Calculated properties

crystal	symmetry	system	method	remark	result
gaseous Ta(NMe2)4	-	name: tetrakis(dimethylamido)tantalum	G0W0@ωB97X-D3(BJ)//ωB97X-D3(BJ)	not checked against measurements	binding energy of occupied level 13 (counted from the highest, with levels of like energy grouped) 15.3 eV; binding energy of occupied level 14 (counted from the highest, with levels of like energy grouped) 15.9 eV; binding energy of occupied level 15 (counted from the highest, with levels of like energy grouped) 19.6 eV; binding energy of occupied level 16 (counted from the highest, with levels of like energy grouped) 22.5 eV; binding energy of occupied level 17 (counted from the highest, with levels of like energy grouped) 26.8 eV
the reaction CH3CCHC(CH2)O* → CH2CCHC(CH2)O* + H* on Al/Cu-terminated η2-CuAl(001) (axes b < c < a)	-	-	optB88-vdW//rev-vdW-DF2	the same calculation in rev-vdW-DF2 missed its lab check	activation barrier from the adsorbed reactant 1.50 eV
amorphous SiO₂ with 4.1 OH groups per square nanometer	-	reaction O-H* + O-Fe(C5H5)* → (O)2Fe* + CpH (later ligand exchange; following O-H* + FeCp2 → O-Fe(C5H5)* + CpH; the grafted Fe is bonded to one O and one OH of the surface), in-plane supercell area 1.45 nm²	RPBE//r2SCAN+rVV10	not checked against measurements; may be largely strain; one patch of a glass that a learned potential made; the path was followed in a higher electronic state	reaction energy (to the adsorbed products, before desorption) 0.21 eV; desorption energy of the gaseous product 0.46 eV
rutile titanium(IV) oxide	P4₂/mnm	F–Mg defect pair (F_O–Mg_Ti), charge 0, spin 1/2, about C1 symmetry, nucleus: O with 3 Ti at 1.93 to 2.00 Å, 2.71 Å from the atom with the most spin, mean of 2 alike	PBEsol on HSE06 geometries	this charge is never the stable one	isotropic ¹⁷O hyperfine coupling a -2.59 MHz; axial ¹⁷O hyperfine coupling b (A∥ = a + 2b) -6.16 MHz; quadrupole coupling eQVzz/h of ¹⁷O 0.86 MHz; net spin on the atom (in its Voronoi cell) 0.038 electrons
In-Ga-Zn oxide (amorphous, 1:3:6 metal atomic ratio)	-	O atom (bonded to 4 Zn; 3.34 Å from the defect) at interstitial H (charge +1; as a hydroxyl; nearest metals Zn at 2.5 Å, Ga at 2.7 Å, In at 2.8 Å, Zn at 3.0 Å and Zn at 3.1 Å)	LAK on r2SCAN geometries	such values missed their lab check; a learned potential made the glass	quadrupole coupling C_Q of ¹⁷O -2.41 MHz
TaSi2	P6222	In migration by the interstitial mechanism	RPBE on r2SCAN geometries	not checked against measurements	migration barrier (along [001]) 1.93 eV; migration barrier (in all three dimensions) 2.22 eV; solution energy at the highest saddle (against bulk In) 7.69 eV
ferroelectric orthorhombic hafnium(IV) oxide	-	N–Sr defect pair (N_O–Sr_Hf), charge 0, spin 1/2, on the O site with 3 Hf at a mean 2.10 Å, about C1 symmetry, nucleus: O with 1 N at 1.38 Å and 4 Hf at 2.25 to 2.66 Å, 1.38 Å from the atom with the most spin	DFT-HSE06	the electron may be partly the host's own	isotropic ¹⁷O hyperfine coupling a -14.5 MHz; axial ¹⁷O hyperfine coupling b (A∥ = a + 2b) -26.6 MHz; quadrupole coupling eQVzz/h of ¹⁷O -11.7 MHz; field-gradient asymmetry η 0.49; net spin on the atom (in its Voronoi cell) 0.144 electrons; net s spin on the atom (in its PAW sphere) 0.002 electrons
near-interface V_Si for SiO₂ on polar-face 4H-SiC (model 3)	-	0.6 Å into the 4H-SiC from interface 1, the Si face, (0001), of 4H-SiC against SiO2, at a site bonded to 3 C + 1 O, Fermi level at the VBM of 4H-SiC, against Si	HISS	one site in one model; the defect moves or rebonds away from this site; includes a wider rearrangement of the stack; its rebonding leaves an atom further out short of a bond; a broken-symmetry spin state; not checked against measurements	formation energy (charge +1) 5.22 eV
antiferrodistortive strontium titanium trioxide	-	Os dopant on a Ti site (Os_Ti), charge 0, spin 1, about C1 symmetry, nucleus: O with 1 Os at 1.93 Å, 1 Ti at 2.04 Å and 2 Sr at 2.68 Å, 1.93 Å from the atom with the most spin	r2SCAN on HSE06 geometries	some of the distortion may be the host's own; in a test radical the isotropic part was over 25% off the all-electron value	isotropic ¹⁷O hyperfine coupling a -10.6 MHz; axial ¹⁷O hyperfine coupling b (A∥ = a + 2b) 6.51 MHz
monoclinic ZrO₂(010) slab contacted on both sides by TiN(001), with a surplus of 5.5 O atoms nm⁻²	-	O atom (bonded to 2 Zr at 1.99 to 2.18 Å and 1 La at 2.19 Å; bonded to the added La; 2.6 Å into the monoclinic ZrO2(010) from the electrode's outer plane) at La on Ti's site (0.6 Å outside the electrode's outer plane) in a stack	PBEsol ΔSCF on r2SCAN geometries	atoms' shifts narrowly missed their lab check; one small model of the interface; the oxide's binding energies are probably too high	core-level O 1s binding energy (from the Fermi level, calibrated to one measured line) 529.91 eV
surface step Ir(cyclo[CCH₂CH₂CHCHCH₂CH₂CH])* → Ir* + cyclo[CCH₂CH₂CHCHCH₂CH₂CH]* on O-precovered Ir(211) (3.7 O nm⁻²)	-	slab cell with a surface area of 1.09 nm²	r2SCAN+rVV10//rev-vdW-DF2	the same calculation in rev-vdW-DF2 missed its lab check on clean surfaces' barriers; no saddle, and the path may rise further	energy of the proposed path's top above the adsorbed reactant 2.66 eV; energy of the proposed path's top above the separately adsorbed products 1.75 eV
copper dialuminide	I4/mcm	randomly distributed Ir_Cu substitutional defects, concentration 9% on the copper sublattice, 2.9 per 100 sites overall, frozen ions, orientationally averaged	PBEsol + Kubo-Greenwood	-	residual resistivity 11.7 μΩ cm; residual resistivity per defect concentration 4.1 μΩ cm per % of sites
IrAl	Pm3̄m	vacancy-mediated migration of Sc, occupying the Ir lattice site, associated with a missing Ir atom	DFT-r2SCAN	-	Bader charge of Sc (in the lowest state) 1.43 e; magnetic moment of Sc (in the lowest state) 0 μB; relaxation volume (in the lowest state) 2.2 Å³; shortest Sc-Al distance (in the lowest state) 2.70 Å; shortest Sc-Ir distance (in the lowest state) 2.90 Å
gas-phase abstraction Cu(Me-amd) + Cl → Cu(CH₃NC(CH₃)NCH₂) + HCl	-	Me-amd: N,N'-dimethylacetamidinate	transition-state theory with Eckart tunneling on PBE0-D3(BJ)//ωB97X-D3(BJ)	not checked against measurements; in ωB97M-V at 300 °C it's limited by collisions, so only an upper bound; overstated, as the saddle lies below the reactants; the pair may be trapped as a complex	log10 of the rate constant in cm³ molecule⁻¹ s⁻¹ (100 °C, high-pressure limit) -9.4; log10 of the rate constant in cm³ molecule⁻¹ s⁻¹ (200 °C, high-pressure limit) -9.3; log10 of the rate constant in cm³ molecule⁻¹ s⁻¹ (300 °C, high-pressure limit) -9.3; log10 of the rate constant in cm³ molecule⁻¹ s⁻¹ (400 °C, high-pressure limit) -9.3
reaction Zr(CH3O)(MeCp)2(CH3)* → Zr(cyclo[C(CH3)CHCCHCH])(CH3O)(MeCp)(CH3)* + H* on Al-terminated D023-ZrAl3(110)	-	-	harmonic transition-state theory on RPBE//rev-vdW-DF2	the reactant is unbound in this method, so this means little	log10 of the forward rate constant in s⁻¹ (200 °C) 3.3; log10 of the forward rate constant in s⁻¹ (300 °C) 5.0; log10 of the forward rate constant in s⁻¹ (400 °C) 6.2
(V_O + 2H) defect near the interface of HfO₂ with the Ge(001) substrate	-	interface 1 (upper Ge(001) against HfO₂) + 0.4 Å into a-HfO₂	TASK	one site in one model; shallow levels aren't counted; the passivant doesn't stay bonded at the defect; includes a wider rearrangement of the stack	stable charge with the Fermi level at the VBM of Ge 2 e; stable charge with the Fermi level at the CBM of Ge 0.00 e